formula, symmetry, method, result
Zr6Ga2Al, P-62m, DFT (PBEsol), lowest optical phonon at the zone centre (negative if imaginary) 90.26 cm⁻¹; resistivity from phonons at 300 K (in the basal plane) 173.2 μΩ cm; resistivity from phonons at 300 K (along c) 56.80 μΩ cm; electron-phonon coupling constant λ 0.660; electrons' mean free path at 300 K 1.605 nm
MoTi2Hf, Immm, AM05, density of states within about 0.2 eV of the Fermi level 1.161 states/eV per atom; mean Fermi velocity 2.900 10⁵ m/s